First-principles data

4H-silicon carbide, Sc–C defect pair (Sc(Si)–C(i)), 4H polytype, charge 0, spin 1/2, on the quasi-cubic site of Si, about Cs symmetry, nucleus: C with 4 Si at 1.87 to 1.89 Å, 3.01 Å from the atom with the most spin, mean of 2 alike
functional: r2SCAN on HSE06 geometries
remark: in a test radical the isotropic part was over 25% off the all-electron value
¹³C Fermi contact term a: 16.6 MHz
dipolar ¹³C hyperfine coupling constant T (A∥ = a_iso + 2T): 2.09 MHz

cubic diamond (carbon), substitutional Fe dopant (Fe(C)), charge +1, spin 1/2, about D2d symmetry, nucleus: C with 4 C at 1.54 Å, 3.56 Å from the atom with the most spin, mean of 4 alike
functional: PBEsol on HSE06 geometries
remark: not a gapped ground state in this method
¹³C Fermi contact term a: 0.01 MHz
dipolar ¹³C hyperfine coupling constant T (A∥ = a_iso + 2T): 0.30 MHz
N↑ − N↓ in the atom's Voronoi cell: 0.001 electrons